Computed values

Within SevenNet-0 (machine-learned potential), the tetragonal C₄TaZr₄(100) surface (space group I4/m, tetragonal) (3.6 Å slab) is found to have a γ_surf of 2.26 J m⁻².
the tetragonal Ga₂MgTe₄(101) surface (space group I-42m, tetragonal) (10.7 Å slab) was studied in r2SCAN meta-GGA, where its γ_surf equals 0.33 J m⁻².